Simulation summary

| crystal | symmetry | case | theory | remark | result |
|---|---|---|---|---|---|
| amorphous Al2O3 on amorphous SiO2 | - | Si atom (bonded to 4 O at 1.61 to 1.66 Å; bonded to the added O; 1.7 Å into the amorphous SiO2 from the interface) at interstitial O (charge -2; 0.4 Å into the amorphous SiO2 from the interface) in a stack | PBEsol ΔSCF on HSE06 geometries | atoms' shifts narrowly missed their lab check; one small model of the interface; includes a wider rearrangement of the stack; atoms move off their sites; a lower structure may be missing; the frozen core made Si's shifts 12% too large in test molecules | ΔE_B(Si 2p) referenced to the average line position inside the a-SiO2 layer without the defect -1.48 eV; initial-state Si 2p CLS vs. the mean line of the defect-free a-SiO2 interior -1.31 eV; final-state term in ΔE_B(Si 2p), taking the interior mean of the defect-free amorphous SiO2 as zero -0.17 eV |
| rutile SnO2 | P4_2/mnm, No. 136 | complex of a F-on-O substitution and a Ga-on-Sn substitution, charge +1, spin 1/2, about Cs symmetry, nucleus: Sn with 6 O at 2.01 to 2.20 Å, 2.2 Å from the atom with the most spin | hybrid DFT (HSE06) | the isotropic part lacks core polarization | isotropic ¹¹⁹Sn hyperfine coupling constant A_iso 101 MHz; anisotropic ¹¹⁹Sn hyperfine coupling constant b (A∥ = a + 2b) 4.80 MHz |
| freestanding (211)-oriented antipolar Pbca HfO2 thin film with a thickness of 2 cation layers | - | orientation given in the axes of a 10.0 × 5.2 × 5.0 Å cell, both faces clean | r²SCAN+rVV10 | not checked against measurements; it may have no barrier to the lower form; only metastable | surface formation energy (mean of both faces) 1.6 J/m²; excess energy over the monoclinic bulk crystal (space group P21/c) 1155.6 meV per cation; E − E_min (E_min: lowest energy found for this film) 42 meV per cation; absolute vacuum-level difference between the two surfaces 0.00 eV |
| monoclinic Ga2O3 | - | complex of a Li-on-Ga substitution and a Si-on-Ga substitution, charge 0, spin 1/2, on the Ga site with 4 O at a mean 1.84 Å and the Ga site with 4 O at a mean 1.84 Å, about C1 symmetry, nucleus: O with 3 Ga at 1.85 to 1.99 Å, 2.53 Å from the atom with the most spin | r²SCAN on HSE06 geometries | - | electric quadrupole interaction constant eQV_zz/h of O-17 3.22 MHz; integrated spin magnetization in the atom's Voronoi volume 0.142 electrons |
| bare (110) facet of InP | - | etch step COF2(g) → COF (on 1 P) + F (on 1 In) (COF2 breaking its C-F bond), 1.47 nm² surface cell | HSE06-D3(BJ)//r²SCAN+rVV10 | not checked against measurements; the path starts from an adduct; the saddle covers only a later part of the step | forward activation barrier starting from the adsorbed reactant 0.13 eV; energy of the transition state relative to the isolated reactants -0.37 eV; overall activation energy, taken as the largest climb from any state to a later one 0.13 eV |
| gas-phase reaction WOCl4 + CH3CH(CH3)OH → WO(CH3CH(CH3)O)Cl3 + HCl | - | - | PW6B95-D3(BJ)//ωB97X-D3(BJ) | the same calculation in ωB97M-V missed its lab check on transition metals' reaction enthalpies | H(products) − H(reactants) at 298 K -36.7 kJ/mol |
| sapphire (Al2O3) | - | complex of a N-on-O substitution and a Si-on-Al substitution, charge -1, spin 1/2, about C1 symmetry, nucleus: O with 3 Al at 1.77 to 1.89 Å, 2.49 Å from the atom with the most spin | hybrid DFT (HSE06) | this charge is never the stable one | ¹⁷O principal hyperfine coupling constant (smallest in magnitude) -88.2 MHz; oxygen-17 hyperfine interaction tensor eigenvalue with the middle absolute value -88.3 MHz; ¹⁷O A-tensor eigenvalue of largest magnitude -126 MHz; core-polarization contribution to the ¹⁷O isotropic hyperfine coupling constant 8.79 MHz |
| monoclinic ZnGaInO4 | P2/m, No. 10 | complex of a Si-on-Ga substitution and a Ga monovacancy, cation-ordered structure, total magnetic moment 1 μB for q = +1 and 0 μB for q = 0 | HSE06 + one-dimensional multiphonon theory | one charge is never the lowest (negative U); the carrier changes its orbital on the way; other routes probably dominate; such values missed their lab check badly, and real capture can be far faster | direct multiphonon electron capture cross-section at 300 K, charge state +1 7.1e-17 cm²; direct multiphonon electron capture cross-section at 150 K, charge state +1 1.7e-16 cm²; direct multiphonon electron capture cross-section at 450 K, charge state +1 4.2e-17 cm²; direct multiphonon electron capture coefficient at 300 K for the defect in charge state +1 1.7e-09 cm³/s; activation energy of the electron capture cross-section near 300 K, charge state +1 -0.03 eV |
| α-cristobalite SiO2(101) slab bearing 4.9 single silanols (≡Si-OH) per square nanometer of surface | - | band of the O-H stretch of weakly hydrogen-bonded OH bonded to Si (2 modes per cell) at the reacting site before the step O-HfCl3* + H2O2 → O-HfCl2(OOH)* + HCl (earlier: HfCl4 binds at O-H and loses Cl as HCl), cell area 1.6 nm² | rev-vdW-DF2 | not checked against measurements | out-of-plane IR intensity per cell 75 km/mol |
| elementary step CH3CH2I* → CH3CHI* + H* on F-covered Ir(111) with 11.6 preadsorbed F atoms per nm² | - | surface cell area 1.03 nm² | harmonic transition-state theory on optB88-vdW//rev-vdW-DF2 | the same calculation in rev-vdW-DF2 missed its lab check on clean surfaces' barriers; any barrier to entering the layer is left out | log₁₀ of the reaction probability per gas-surface collision at 300 °C, without blocking by the layer 0.0 |
| a single Mo adatom on monolayer 1T-ZrS2 | - | - | transition-state theory on PBEsol with r²SCAN+rVV10's prefactor | the same calculation in r2SCAN+rVV10 missed its lab check on barriers; assumes that the spin changes freely along the path | site-to-site jump frequency per path along the easiest direction at 25 °C 3.6e-15 s⁻¹; site-to-site jump frequency per path along the easiest direction at 100 °C 1.1e-09 s⁻¹; site-to-site jump frequency per path along the easiest direction at 250 °C 0.0019 s⁻¹; site-to-site jump frequency per path along the easiest direction at 400 °C 5.3 s⁻¹ |
| clean (2 × 1) Si(001) surface | - | band of the rock of AsH2 bonded to Si (one mode per cell) at the reacting site after the step AsH3(g) → AsH2* + H* (at the two atoms of one dimer (bare Si and bare C)), cell area 2.4 nm² | r²SCAN+rVV10 | not checked against measurements; the product may have lower forms | out-of-plane IR intensity per cell 0.1 km/mol |
| SiH4 adsorbed on Mo(321) with an F precoverage of 10.8 nm⁻² | - | surface cell area 1.11 nm² | RPBE//rev-vdW-DF2 | a rough estimate, and no saddle; the path's top lies elsewhere | ΔE_pen of the molecule through the layer, relative to the free gas-phase molecule 1.33 eV |
| amorphous oxide of Ga and Zn in the atomic ratio 1:1 | - | Zn atom (bonded to 3 O at 1.84 to 1.97 Å), quenched, defect-free, sample ID 3 | LAK on r²SCAN geometries | such values missed their lab check; a learned potential made the glass | ⁶⁷Zn NMR quadrupolar coupling parameter C_Q 49.9 MHz |
| amorphous oxide of In and Ga in the atomic ratio 2:1 | - | O atom (bonded to 3 In at 2.07 to 2.13 Å), quenched, defect-free, sample ID 7 | LAK on r²SCAN geometries | such values missed their lab check; a learned potential made the glass | ¹⁷O NMR quadrupolar coupling parameter C_Q 4.10 MHz |
| β-Si3N4(0001) with 6.0 NH2 and 6.0 NH per nm² | - | etch step (*N)2Si(OH)2 + H2O(g) + NH3(g) → (*N)Si(OH)3 + *NH + NH3(g) (H2O breaking the Si-N back bond, with NH3 as the proton's relay; once the site has reacted with 1 H2O; the site also has a dative bond to *NH2), 1.50 nm² cell | r²SCAN+rVV10 | other bonds change too; the saddle covers only a later part of the step | net Bader charge on the reacting Si atom at the saddle point 3.26 e; net Bader charge on the reacting O atom at the saddle point -1.42 e |
| non-crystalline TeO2 | - | reaction Te-O + H2O → Te-OH + H-O of one molecule with one Te-O bond, one bond chosen as representative, 2.02 Å long, coordination 4 O at the attacked Te and 2 Te at the leaving O, angle at that O 119° | PBE0-D3(BJ) on r²SCAN+rVV10 geometries | barely checked against measurements; a learned potential made the glass; probably about 0.2 eV too low, to judge by coupled cluster on molecules; the attacked bond doesn't fully break | energy of the activated complex relative to the free gas and the bare glass 0.95 eV; activation energy relative to the molecule's lowest-energy state next to the bond 0.90 eV |
| tetragonal Ta4N5 | I4/m, No. 87 | Na interstitial | RPBE on r²SCAN geometries | not checked against measurements | dissolution energy of Na, referenced to bulk Na 0.94 eV |
| SiN:H (Si-rich, amorphous, H content 13 at.%, model Si52N56H16) | - | reaction Si-H + HBr → Si-Br + H2 of one molecule with one Si-H bond, at one 1.5 Å bond picked for a low transition state and for a low product, with the attacked Si bonded to 1 H, 2 N and 1 Si, and the leaving H to 1 Si, with the molecule beside it, before it reacts | r²SCAN+rVV10 | the glass is a bond-switching model | Bader effective charge of the Si being attacked 2.06 e; Bader charge on the leaving H atom -0.59 e; net Bader charge on the reacting molecule's Br -0.34 e; Bader charge on the transferred H atom 0.24 e |
| amorphous oxide of In and Ga in the atomic ratio 1:2 | - | O atom (neighbours Ga at 1.82 Å (which has 5 O), Ga at 1.90 Å (5 O), In at 2.14 Å (4 O); 3.18 Å from the defect) at an O vacancy holding one H (charge 0; as H on metal; the missing O was bonded to 1 In and 3 Ga; nearest metals Ga at 1.4 Å, Ga at 2.2 Å, In at 2.3 Å, Ga at 2.7 Å and Ga at 3.3 Å) | HSE06 on r²SCAN geometries | not checked against measurements; a learned potential made the glass; it may ionize in a larger cell; this form is never the stable one in HSE06 | contact hyperfine parameter for O-17 -91.0 MHz; smallest-magnitude ¹⁷O A-tensor principal component -80.0 MHz; oxygen-17 principal hyperfine parameter A of intermediate magnitude -80.0 MHz; ¹⁷O hyperfine coupling A_zz (largest-magnitude principal value) -112 MHz |
| MoClF3···HF precursor complex on the gas-phase protolysis pathway to MoF4 + HCl | - | triplet multiplicity | ωB97M-V//ωB97X-D3(BJ) | not checked against measurements | enthalpy at 298 K with respect to the infinitely separated reactants -36.2 kJ/mol |
| cubic Al3InAs4 | P-43m, No. 215 | Bi-on-In substitution, ordered alloy | hybrid DFT (HSE06) | spin-orbit coupling matters here, and is left out | transition level ε(2+/1+) measured from the VBM 0.54 eV; transition level ε(2+/1+) measured down from the CBM 1.61 eV; transition level ε(1+/0) measured from the VBM 1.03 eV; transition level ε(1+/0) measured down from the CBM 1.12 eV |
| Ge-I | - | complex of a lattice vacancy and the F interstitial, at the measured lattice, charge -3, atom: Ge with 1 F at 1.79 Å and 3 Ge at 2.42 to 2.43 Å, 1.8 Å from the defect | PBEsol ΔSCF on r²SCAN geometries | such values missed their lab check; one k-point can split like atoms by about 0.3 eV; less sure, as charge may have moved towards the hole | Ge 2p core-level shift relative to the perfect crystal -0.02 eV |
| InAlP2 (P-4m2) with 3.12% of the P sites occupied by O (6.8×10²⁰ cm⁻³) | - | ordered-alloy model without spin-orbit coupling, periodic arrangement of neutral dopant atoms, undoped bulk r2SCAN cell dimensions | LAK on r²SCAN geometries | not checked against measurements | computed centroid of the second-lowest majority-spin impurity band in the band gap, measured from the valence band maximum 2.19 eV; computed bottom of the second majority-spin impurity band from the bottom of the gap, above the valence-band edge 2.10 eV; computed E_top of the second-lowest majority-spin gap impurity band, referenced to E_V 2.32 eV; occupation fraction of the 2nd-lowest majority-spin gap-state band 0.0 %; on-site O contribution to the second-lowest majority-channel impurity band in the forbidden gap 4 %; contribution of the neighbors of O to the second-lowest majority-spin impurity band in the gap 52 % |
| gas-phase ion-pair formation e⁻ + Te(NEt2)(OH) → Te(NEt2)⁺ + OH⁻ + e⁻ | - | - | B2GP-PLYP-D3(BJ)//ωB97X-D3(BJ) | not checked against measurements; a ground state's spin is unsure | thermodynamic energy threshold E_thr at 0 K 8.16 eV |
| amorphous In-Zn oxide (In:Zn = 5:1) | - | In atom (bonded to 5 O; to 6 O without the defect; 2.44 Å from the defect) at an O vacancy (charge +2; the missing O was bonded to 3 In; nearest metals In at 2.2 Å, In at 2.4 Å, In at 2.7 Å, Zn at 2.9 Å and In at 3.4 Å) | DFT (r2SCAN) | not checked against measurements; a learned potential made the glass; without the cell's charged background, about 0.2 eV higher per unit of positive charge; with the core hole its sign may differ | In 1s BE shift (initial state only) vs. mean In BE of the defect-free film 0.22 eV; initial-state contribution to the In 1s binding energy shift, referenced to the same atom with no defect present 0.78 eV |
| non-crystalline AlF3 | - | reaction Al* + 3 F* + TMEDA(g) → Al vacancy + AlF3(TMEDA)(g) (TMEDA = tetramethylethylenediamine) at a top Al atom (originally bonded to 5 F), 1.39 nm² surface cell | rev-vdW-DF2//r²SCAN+rVV10 | not checked against measurements; one site of one small amorphous model | ΔE_rxn per atom removed (overall reaction) 1.69 eV |
| trigonal Al3Ni2 | P-3m1, No. 164 | Hf diffusion by exchange with a vacancy, Hf substituting for Ni together with an Ni vacancy as the initial state, whose lowest-energy solute-vacancy complex places Hf on an Al site | DFT (r2SCAN) | this method missed its lab check; may not be converged with the cell's size; an upper bound | diffusion activation energy at constant vacancy concentration 0.71 eV |
| aqueous cleavage of the Si-O bond of Si(OH)3-OB(OH)3⁻ (a cluster model of borosilicate glass) by HF with H3PO4 | - | 3 extra explicit H2O, [preassociated etchant] = 1 M, associative mechanism | ωB97M-V/SMD//B3LYP-D4 | this method missed its lab check | G(reactant complex) − G(separated reactants) at 25 °C -28.7 kJ/mol; Gibbs energy of activation Δ‡G for TS1 measured from the isolated reactants (formation of the Si-F bond, 25 °C) 25.1 kJ/mol; free energy of intermediate 1 (adduct) at 25 °C with respect to the separated reactants 5.3 kJ/mol; ΔG of the second intermediate vs. separated reactants (adduct, 25 °C) -6.7 kJ/mol; Gibbs energy ΔG of the Si–O bond-breaking transition state TS3 at 25 °C referenced to infinitely separated reactants -1.6 kJ/mol; relative Gibbs energy of the post-reaction complex (25 °C, separated reactants as zero) -24.3 kJ/mol |
| non-crystalline SrTiO3 | - | reaction Sr-O + HCl → Sr-Cl + H-O of one molecule with one Sr-O bond, a single bond of length 2.48 Å selected for low TS energy, target Sr bound to 7 O, departing O bound to 1 Ti plus 3 Sr at 96°, 98° and 156° from the bond | r²SCAN on r²SCAN+rVV10 geometries | the same calculation in r2SCAN+rVV10 missed its lab check on reaction energies; a learned potential made the glass; other bonds change too; the search is unsure in glasses with a metal; the molecule falls apart with no barrier; the attacked bond doesn't fully break | ΔE_rxn (vs. free molecule + empty glass, negative = favourable) -1.56 eV |
| hexagonal TaN | P-6m2, No. 187 | diffusion of interstitial Li | DFT (r2SCAN) | not checked against measurements | migration energy for three-dimensional diffusion 5.60 eV; highest saddle-point energy along the Li diffusion path relative to bulk Li 8.78 eV |
| wurtzite AlN | P63mc | Ga on Al's site next to a vacancy of Al, net spin 3 μB at charge 0 and 2 μB at charge -1 | HISS + one-dimensional multiphonon theory with HSE06 coupling | from an extrapolated curve; other routes probably dominate; such values missed their lab check badly, and real capture can be far faster | direct MPE hole capture cross section at 300 K (initial charge -1) 1.9e-20 cm² |